Computed values

compound & case & method & remark & result \\
\hline
the reaction CH3NH* → CH2NH* + H* on Al-terminated Ni2Al3(10-11) & - & optB88-vdW//rev-vdW-DF2 & not checked against measurements & Δ$_{r}$E for separately adsorbed species -0.02 eV \\
Si(CH$_{3}$)$_{3}$(OH)* → Si(CH$_{3}$)$_{2}$(OH)* + CH$_{3}$* on W(110) & - & RPBE//rev-vdW-DF2 & not checked against measurements & Δ$_{r}$E for separately adsorbed species -0.51 eV \\
the reaction AlH3(N(CH3)3)* → AlH2(N(CH3)3)* + H* on Al/Cu-terminated η2-CuAl(001) (axes b < c < a) & - & optB88-vdW//rev-vdW-DF2 & this method puts whole depositions too far uphill & Δ$_{r}$E for separately adsorbed species 0.20 eV \\
H abstraction from adsorbed Hacac, leaving acac* and H*, on the (110) surface of Al/Ru-terminated RuAl & Hacac: acetylacetone (enol), acac: acetylacetonate & optB88-vdW//rev-vdW-DF2 & not checked against measurements & Δ$_{r}$E for separately adsorbed species -0.79 eV \\
otherwise H-terminated Ge(001)-(2×1) & reaction SiCl3* + H* → SiCl2* + HCl(g) (elimination from an adsorbed fragment; the group's Cl leaves with the other site's H, and its Si atom bonds to that site) at the two atoms of one dimer (Ge-SiCl3 and Ge-H), 2.56 nm² slab cell & HSE06-D3(BJ)//r2SCAN+rVV10 & not checked against measurements & reaction energy ΔE$_{r}$ to the isolated products 2.17 eV; pre-desorption reaction energy (to adsorbed products) 1.86 eV; energy cost of desorbing the gaseous product from the surface 0.31 eV \\
reaction Zr(CH3O)* → Zr* + CH3O* on Al-terminated D023-ZrAl3(110) & - & optB88-vdW//rev-vdW-DF2 & this method puts whole depositions too far uphill & Δ$_{r}$E for separately adsorbed species 0.46 eV \\
H loss from adsorbed Ni(CH$_{2}$CHCH$_{2}$) to give Ni(CH$_{2}$CHCH)* and H* on the Al/Ni termination of NiAl(110) after preadsorption of 6.4 Al(CH$_{3}$)/nm² & simulation cell of 0.94 nm² in the surface plane & r2SCAN+rVV10//rev-vdW-DF2 & this method puts whole depositions too far uphill; the layer rearranges into a higher form than its reference, and a lower one may exist; an adsorbed state may be short-lived & Δ$_{r}$E for separately adsorbed species 0.84 eV \\
*CHCHCCHO + *O → *CHCHCCO + *OH on Ir(100) & - & rev-vdW-DF2 & not checked against measurements & Δ$_{r}$E for separately adsorbed species 0.04 eV \\
elementary step CH$_{2}$C* + * → CH$_{2}$* + C* on Rh(100) & - & rev-vdW-DF2 & not checked against measurements & Δ$_{r}$E for separately adsorbed species -0.23 eV \\
compacted SiO$_{2}$ glass & reaction Si-O + NH3 → Si-NH2 + H-O of one molecule with one Si-O bond, for one representative 1.62 Å Si–O bond, attacked Si coordinated by 4 O, leaving O by 2 Si, Si–O–Si angle 125° & r2SCAN+rVV10 & this method missed its lab check on reaction energies; the glass is a bond-switching model; other bonds change too & net reaction energy E$_{rxn}$ (reference: molecule in vacuum and empty glass matrix, negative values favorable) 1.26 eV \\
surface reaction CH$_{3}$OH_ads → CH$_{2}$OH_ads + H_ads on Mo(321) with 6.3 × 10¹⁴ cm⁻² of preadsorbed I & simulation cell of 1.11 nm² in the surface plane & rev-vdW-DF2 & not checked against measurements & Δ$_{r}$E for separately adsorbed species -0.01 eV \\
*BH$_{3}$ + *F → *BH$_{2}$ + *HF on Pt(111) & - & r2SCAN+rVV10//rev-vdW-DF2 & not checked against measurements & Δ$_{r}$E for separately adsorbed species -0.51 eV \\